With HSE06-D3(BJ)//r2SCAN+rVV10, we obtain for the reaction [CH3O3S]* + HfCp(NMe2)3 → NMe2* + [CH3O3S]Hf(C5H5)(NMe2)2 (HfCp(NMe2)3 = (cyclopentadienyl)tris(dimethylamido)hafnium) at a full inhibitor layer of methanesulfonic acid (bound by MeSO3H + OH* → CH3SO3* + H2O; 3.4 per nm²) on amorphous SiO2 with 4.1 OH per nm² (1.45 nm² cell) (remark: not checked against measurements; an unconfirmed saddle; one patch of a glass that a learned potential made; the slab has a lower form) an energy of the transition state with respect to the separated reactants of 0.57 eV and an activation energy from the adsorbed state of 1.41 eV.